Simulation summary

## CeFe2Rh13 (R-3m)
r²SCAN results
E_form: -0.2 eV atom⁻¹

## CsKBe2O3 (C2/m)
r²SCAN+rVV10 results
E_form: -2.3 eV atom⁻¹

## LiFeO2 (Pna21)
GGA-PBE results
net spin moment: 0.0 μB per atom

## CsCoFeO4 (R3)
HSE results
maximum local moment m_max: 3.59 μB
volume magnetization μ0M: 0.00 T

## Ti2H3 (P-4m2)
GGA-PBEsol results
V/N: 8 Å^3/atom

## Gd3CdN (Pm-3m)
r²SCAN results
maximum local moment m_max: 7.03 μB
volume magnetization μ0M: 0.00 T
magnitude of the spin polarization at the Fermi level: 0.0 %
FM stabilisation energy against the most favourable competing order: -2 meV per magnetic atom

## SrCu2Ge2 (I4/mmm)
r²SCAN results
ρ: 6.49 g/cm^3
energy above the convex hull of competing phases: -15 meV/atom
energy of cohesion: 3.87 eV atom⁻¹
total density of states (TDOS) at EF: 0.31 per eV per atom

## Cs4Pb9 (I4mm)
GGA-PBE results
net spin moment: 0.0 μB per atom

## monoclinic As2Se3 (P21/c)
diffusion Monte Carlo on cohesion (with LDA's fixed nodes) results
cohesive energy E_coh from diffusion quantum Monte Carlo: 2.83 eV atom⁻¹
experimental value: As2Se3 (phase not stated): cohesive energy 2.93 eV per atom (heats of formation)

## (CHNCl2)(Cl2) (P-1)
r²SCAN+D4 results
net spin moment: 0.0 μB per atom

## Sr4Mn3O8Cl2 (I4/mmm)
r²SCAN results
net spin moment: 0.0 μB per atom

## Mn4AsCl5 (P-1)
r²SCAN+U+rVV10 results
V/N: 23 Å^3/atom

## cesium hexafluoroplatinate(IV) (Cs2PtF6) (P-3m1)
r²SCAN results
net spin moment: 0.0 μB per atom

## ZrH3(BH4) (P-43m)
r²SCAN+D4 results
V/N: 7 Å^3/atom

## LaBeB (P63/mmc), (11-22) surface
r²SCAN results
γ_surf: 0.6 J m-2

## TaW2N3 (P4/mmm)
r²SCAN results
net spin moment: 0.0 μB per atom

## BaGa2Se4 (I422)
HSE results
theoretical lowest direct bandgap: 3.11 eV

## Ruddlesden–Popper Ba3Zr2O7
derived from the RPA on formation and cohesion (on PBEsol's orbitals) results
RPA formation energy per O atom: -5.89 eV

## shandite-type Pd3Pb2S2
r²SCAN results
ρ: 9.09 g/cm^3
energy of cohesion: 3.89 eV atom⁻¹
total density of states (TDOS) at EF: 0.26 per eV per atom
experimental value: Pd3Pb2S2 (laflammeite, monoclinic): density 9.41 g/cm³ (natural mineral, calculated from X-ray cell)

## rhodium oxyhydroxide (RhO2H) (P212121)
r²SCAN results
E_form: -1.0 eV atom⁻¹

## NaHfF5 (Fmm2)
HSE results
V/N: 15 Å^3/atom

## CoNi14In7 (C2/m)
GGA-PBEsol results
V/N: 14 Å^3/atom

## Co2As3S3 (R3)
r²SCAN results
ρ: 5.50 g/cm^3
energy above the convex hull of competing phases: 119 meV/atom
energy of cohesion: 3.65 eV atom⁻¹

## Sc2Ga3 (Fdd2)
r²SCAN results
V/N: 18 Å^3/atom